DFT results

CuAu3In8 (space group Pm-3m, #221) by rMS-RPBEl → electronic density of states near the Fermi level (within about 0.4 eV) 0.313 states/eV per atom